Computed values

Crystal  System  Method  Remark  Ionic polarization calculated from formal charges [μC/cm2]
BaZrO3 (perovskite)  (001) film at +3% biaxial strain, space group Ima2, pseudocubic axes a ≤ b  LDA  not checked against measurements; functionals disagree on how polar it is; the cell is polar, so this may be a frozen ferroelectric's response; its symmetry isn't settled  6.9
perovskite cell of 4 SrTiO3 units with co-substitution of 1 Sr by La and 1 Ti by Al  lowest arrangement found, (001) film clamped to the lattice of SrRuO3, space group P1, pseudocubic axes a ≤ b  LDA  not checked against measurements; for one orientation of the dopants; the cell is polar, so this may be a frozen ferroelectric's response; omits the quantum motion that keeps real SrTiO3 non-polar; includes local shifts around the defects  3.3
rutile TiO2 with 2 Al for Ti and 1 O vacancy in 16 formula units  lowest arrangement found, (101) film clamped to the lattice of MoO2, space group P1, the ideal rutile cell's axes  PBEsol  not checked against measurements; the rutile cell can't hold a distortion that may lower it; for one orientation of the dopants; the cell is polar, so this may be a frozen ferroelectric's response; undoped rutile TiO2 comes out much too soft; includes local shifts around the defects  10.2
rutile-phase TiO2 doped substitutionally with 1 La in place of Ti and interstitially with 1 Li per 8 formula units  lowest-energy arrangement identified, zero stress, space group P1, ideal rutile cell setting with a ≤ b  LDA  not checked against measurements; the rutile cell is partly reconstructed; the cell is polar, so this may be a frozen ferroelectric's response; undoped rutile TiO2 comes out much too soft; includes local shifts around the defects  22.2
anatase TiO2 with 4 Ti replaced by Ta and 1 Ti vacancy per 16 f.u.  space group P-4m2, lowest-energy configuration sampled, fully relaxed at zero pressure, a ≤ b in the parent anatase frame  r2SCAN+rVV10  not checked against measurements; functionals disagree on whether it's polar; includes local shifts around the defects  0.0
Ca-substituted perovskite SrTiO3 (4 Ca on Sr sites per 8 formula units)  one quasi-random cell, (001) film clamped to the lattice of LaNiO3, space group Pm, pseudocubic axes a ≤ b  LDA  not checked against measurements; the perovskite cell's tilts and polarity may come from its cation order; for one orientation of the dopants; the cell is polar, so this may be a frozen ferroelectric's response; omits the quantum motion that keeps real SrTiO3 non-polar; includes local shifts around the defects  19.3
perovskite KTaO3  (001) film at +1% biaxial strain, space group Amm2, pseudocubic axes a ≤ b  LDA  not checked against measurements; the cell is polar, so this may be a frozen ferroelectric's response; the soft mode is very sensitive to the pseudopotentials  7.6
perovskite SrTiO3  (001) film clamped to the lattice of SrIrO3, space group Ima2, pseudocubic axes a ≤ b  LDA  not checked against measurements; the cell is polar, so this may be a frozen ferroelectric's response; its symmetry isn't settled; omits the quantum motion that keeps real SrTiO3 non-polar  15.0
perovskite cell of 4 SrTiO3 units with co-substitution of 1 Sr by La and 1 O by N  zero-stress geometry in P1, lowest-energy atomic arrangement found, axes chosen so that apc ≤ bpc ≤ cpc  LDA  not checked against measurements; the cell is polar, so this may be a frozen ferroelectric's response; omits the quantum motion that keeps real SrTiO3 non-polar; includes local shifts around the defects  6.6
superlattice of alternating (111) layers of perovskite SrTiO3 and LaScO3  repeat unit of 3 then 1 cation planes, zero applied stress, P1 symmetry, axes a ≤ b ≤ c of the pseudocubic cell  LDA  not checked against measurements; the cell is polar, so this may be a frozen ferroelectric's response; omits the quantum motion that keeps real SrTiO3 non-polar  6.3
scandium- and tungsten-doped TiO2 anatase (2 Sc and 1 W in place of titanium in 16 formula units)  space group P-4m2, lowest-energy configuration sampled, fully relaxed at zero pressure, a ≤ b in the parent anatase frame  r2SCAN+rVV10  not checked against measurements; functionals give different space groups; includes local shifts around the defects  0.0
Zr-substituted perovskite SrTiO3 (1 Zr on Ti sites per 4 formula units)  (001)-oriented film under +3% biaxial strain, space group P1, pseudocubic setting with a ≤ b  PBEsol  not checked against measurements; for one orientation of the dopants; the cell is polar, so this may be a frozen ferroelectric's response; omits the quantum motion that keeps real SrTiO3 non-polar; includes local shifts around the defects  29.1
Te-doped rutile TiO2 (3 Te replacing Ti in 8 formula units)  one special quasirandom structure, relaxed to zero stress, C2, a ≤ b in the ideal rutile setting  PBEsol  not checked against measurements; the cell is polar, so this may be a frozen ferroelectric's response; undoped rutile TiO2 comes out much too soft; includes local shifts around the defects  26.9
BaTiO3 (perovskite)  (001) film, 0% epitaxial strain, R3m structure, pseudocubic cell with a ≤ b  r2SCAN+rVV10  not checked against measurements; the cell is polar, so this may be a frozen ferroelectric's response  23.3
perovskite-type SrTiO3 co-doped on the Sr sublattice with 1 La and 1 Li per 8 formula units  lowest arrangement found, stress-free, space group Amm2, pseudocubic axes a ≤ b ≤ c  LDA  not checked against measurements; the cell is polar, so this may be a frozen ferroelectric's response; omits the quantum motion that keeps real SrTiO3 non-polar; includes local shifts around the defects  21.0
superlattice of alternating (111) layers of perovskite SrTiO3 and CaHfO3  3 and 1 cation planes in turn, stress-free, space group R3, pseudocubic axes a ≤ b ≤ c  r2SCAN+rVV10  not checked against measurements; the cell is polar, so this may be a frozen ferroelectric's response; omits the quantum motion that keeps real SrTiO3 non-polar  17.4
rutile TiO2 codoped with 2 Ga_Ti and 2 Cl_O per 8 f.u.  lowest-energy configuration in the search, zero-stress geometry, symmetry Cm, a ≤ b along the parent rutile axes  LDA  not checked against measurements; the cell is polar, so this may be a frozen ferroelectric's response; undoped rutile TiO2 comes out much too soft; includes local shifts around the defects  22.7
Hf-substituted perovskite SrTiO3 (1 Hf on Ti sites per 4 formula units)  (111)-oriented film under 0% biaxial strain, space group P1, pseudocubic axes with a ≤ b ≤ c  LDA  not checked against measurements; for one orientation of the dopants; the cell is polar, so this may be a frozen ferroelectric's response; omits the quantum motion that keeps real SrTiO3 non-polar; includes local shifts around the defects  9.3
Ca-substituted perovskite SrTiO3 (4 Ca on Sr sites per 8 formula units)  one quasi-random cell, (110) film clamped to the lattice of SrRuO3, space group P1, pseudocubic axes a ≤ b  r2SCAN+rVV10  not checked against measurements; the perovskite cell's tilts and polarity may come from its cation order; functionals give different space groups; for one orientation of the dopants; the cell is polar, so this may be a frozen ferroelectric's response; omits the quantum motion that keeps real SrTiO3 non-polar; includes local shifts around the defects  28.0
superlattice of alternating (111) layers of perovskite SrTiO3 and CaHfO3  1 and 1 cation planes in turn, stress-free, space group Pc, pseudocubic axes a ≤ b ≤ c  PBEsol  not checked against measurements; the cell is polar, so this may be a frozen ferroelectric's response; omits the quantum motion that keeps real SrTiO3 non-polar  2.8
SrTiO3 (perovskite)  (001) film clamped to the lattice of SrNbO3, space group Ima2, pseudocubic axes a ≤ b  r2SCAN+rVV10  not checked against measurements; the cell is polar, so this may be a frozen ferroelectric's response; omits the quantum motion that keeps real SrTiO3 non-polar  30.6
rutile TiO2 codoped with 1 Ga_Ti and 1 Cl_O per 8 f.u.  lowest-energy configuration in the search, zero-stress geometry, symmetry Cm, a ≤ b along the parent rutile axes  r2SCAN+rVV10  not checked against measurements; the cell is polar, so this may be a frozen ferroelectric's response; undoped rutile TiO2 comes out much too soft; includes local shifts around the defects  24.1
RP Sr3Ti2O7  (001) film at +2% biaxial strain, space group Fmm2, the ideal Ruddlesden-Popper cell's axes a ≤ b  r2SCAN+rVV10  not checked against measurements; functionals give different space groups; the cell is polar, so this may be a frozen ferroelectric's response  12.8
anatase TiO2 with 1 Al for Ti and 1 P for Ti in 8 formula units  lowest arrangement found, stress-free, space group P1, the ideal anatase cell's axes a ≤ b  PBEsol  not checked against measurements; the cell is polar, so this may be a frozen ferroelectric's response; includes local shifts around the defects  18.7